At the r²SCAN+D3(BJ) level, C16H4Cl4N4 in P-1 (-0.5% biaxial strain in the (001) plane) (remark: doubtful) shows an average electron effective mass of 5.34 m_e. According to PBEsol, Ca$_{2}$Co$_{3}$Zn in R-3m has a magnetization M of 0.53 μB per atom.